Computed values

Calculations on an atomically thin sheet of ZrSnSe3Te (+1.5% biaxial strain in its plane) with PET-OMAD-S (machine-learned potential) yield a lowest optical phonon at the zone centre (negative if imaginary) of 39.82 cm⁻¹.

With PBEsol, we obtain for CrN (P-6m2) (on the lattice of MoN) a lowest optical phonon at the zone centre (negative if imaginary) of 172.6 cm⁻¹.

With PBE, we obtain for NaMgAs (P4/nmm) (-1.2% biaxial strain in the (001) plane) a lowest optical phonon at the zone centre (negative if imaginary) of 91.69 cm⁻¹.

With LDA, we obtain for an atomically thin sheet of InTe a lowest optical phonon at the zone centre (negative if imaginary) of 31.51 cm⁻¹.

With PBEsol, we obtain for InGa2N3 (I-4m2) (-1% biaxial strain in the (001) plane) a lowest optical phonon at the zone centre (negative if imaginary) of 119.1 cm⁻¹.

With RPBE, we obtain for RuNiAl2 (P4/mmm) (+1.6% uniaxial strain along [001], other dimensions held) a lowest optical phonon at the zone centre (negative if imaginary) of 150.0 cm⁻¹.

With PBEsol, we obtain for ZrNF (F-43m) (+1% uniaxial strain along [001]) a lowest optical phonon at the zone centre (negative if imaginary) of 251.2 cm⁻¹ and a mean electronic relative permittivity of 6.846.

Calculations on Cu2AuIn (F-43m) (at 8 GPa) with PBEsol yield a lowest optical phonon at the zone centre (negative if imaginary) of 120.3 cm⁻¹.

With Tersoff (force field), we obtain for ZnO (-0.75% uniaxial strain along [11-20]) a lowest optical phonon at the zone centre (negative if imaginary) of 104.0 cm⁻¹.

With PBEsol, we obtain for thortveitite-type In2Ge2O7 (C2/m) (+1% uniaxial strain along [001], other dimensions held) a lowest optical phonon at the zone centre (negative if imaginary) of -57.84 cm⁻¹.

Calculations on LuCrGe2 (Cmcm) with PET-OMat-S (machine-learned potential) yield a lowest optical phonon at the zone centre (negative if imaginary) of -94.04 cm⁻¹.

Calculations on Cs2ClBr (R-3m) with PBE yield a lowest optical phonon at the zone centre (negative if imaginary) of 43.58 cm⁻¹.

With PBE, we obtain for ScCu2 (I4/mmm) (-0.8% biaxial strain in the (001) plane) a lowest optical phonon at the zone centre (negative if imaginary) of 156.4 cm⁻¹.

With SevenNet-0 (machine-learned potential), we obtain for PbSrRu2O6 (P4mm) a lowest optical phonon at the zone centre (negative if imaginary) of -93.08 cm⁻¹.

With PBEsol, we obtain for L12 CuNi3 (at 2 GPa) a lowest optical phonon at the zone centre (negative if imaginary) of 210.2 cm⁻¹.

With PET-OMat-S (machine-learned potential), we obtain for TiWO5 (Amm2) a lowest optical phonon at the zone centre (negative if imaginary) of -364.0 cm⁻¹.

Calculations on TiW (Pm-3m) (+0.5% biaxial strain in the (001) plane) with PBE yield a lowest optical phonon at the zone centre (negative if imaginary) of 236.2 cm⁻¹.

Calculations on α-GeTe with PBE yield a lowest optical phonon at the zone centre (negative if imaginary) of 112.8 cm⁻¹.

With PBE, we obtain for LaLuS3 (P3m1) a lowest optical phonon at the zone centre (negative if imaginary) of 64.05 cm⁻¹ and a mean electronic relative permittivity of 6.955.

With MACE-MPA-0 (machine-learned potential), we obtain for ordered HgSe0.5Te0.5 (P3m1) a lowest optical phonon at the zone centre (negative if imaginary) of 25.03 cm⁻¹.

Calculations on 2H-PbI2 (-2.25% biaxial strain in the (0001) plane, other dimensions held) with PBE+D3(BJ) yield a lowest optical phonon at the zone centre (negative if imaginary) of 66.00 cm⁻¹, a mean electronic relative permittivity of 6.643 and a long-wavelength refractive index (mean over directions) of 2.577. In the lab, unstrained PbI2 (P-3m1) shows an electronic permittivity of 5.9 (along c, infrared reflectivity) and a refractive index of 2.7.

With SevenNet-0 (machine-learned potential), we obtain for FeNi5O6 (C2/m) (remark: not the ground state) a lowest optical phonon at the zone centre (negative if imaginary) of 120.9 cm⁻¹.

With EAM (force field), we obtain for Mo5Ag (P2/m) a lowest optical phonon at the zone centre (negative if imaginary) of 84.97 cm⁻¹.

Calculations on brookite TiO2 (Pbca) (+3% biaxial strain in the (100) plane, other dimensions held) with SevenNet-0 (machine-learned potential) yield a lowest optical phonon at the zone centre (negative if imaginary) of 64.29 cm⁻¹.

With PET-MAD-S 1.6 (machine-learned potential), we obtain for Ca2AgIn (Amm2) a lowest optical phonon at the zone centre (negative if imaginary) of 83.69 cm⁻¹.

With GFN1-xTB (tight binding), we obtain for hcp Cu a lowest optical phonon at the zone centre (negative if imaginary) of 64.47 cm⁻¹.

Calculations on ScGa2AlS6 (R3) with SevenNet-l3i5+D3(BJ) (machine-learned potential) yield a lowest optical phonon at the zone centre (negative if imaginary) of 83.55 cm⁻¹.

Calculations on Rb2SiF6 (Fm-3m) with PBEsol yield a lowest optical phonon at the zone centre (negative if imaginary) of 68.89 cm⁻¹, a mean electronic relative permittivity of 1.949, a long-wavelength refractive index (mean over directions) of 1.396 and a birefringence (extraordinary less ordinary index) of 0.000. Experiment gives it a refractive index of 1.3534 (at 589 nm).

With PBE, we obtain for RbTl2Bi (Fm-3m) (on the lattice of KTl2Bi) a lowest optical phonon at the zone centre (negative if imaginary) of 56.45 cm⁻¹.

With SevenNet-0 (machine-learned potential), we obtain for Zr3Sn (Fm-3m) (+1.5% uniaxial strain along [111]) a lowest optical phonon at the zone centre (negative if imaginary) of 103.0 cm⁻¹.

Calculations on SnGe3Si2N8 (Pm) with PET-MAD-S 1.6 (machine-learned potential) yield a lowest optical phonon at the zone centre (negative if imaginary) of 89.15 cm⁻¹.

With PBEsol, we obtain for MgH2TeO5 (C2/c) (remark: doubtful) a lowest optical phonon at the zone centre (negative if imaginary) of 56.55 cm⁻¹.